First-principles data

Calculations on Mn9Ag2IrN3 (P-3m1) with LDA yield a density of states within about 0.4 eV of the Fermi energy of 0.991 states/eV per atom, a near-EF spin polarization of 14.94 % and a largest atomic spin magnetic moment of 2.977 Bohr magnetons.
Calculations on FeCo8Se4S4 (I4/mmm) with r2SCAN yield a density of states within about 0.4 eV of the Fermi energy of 0.487 states/eV per atom.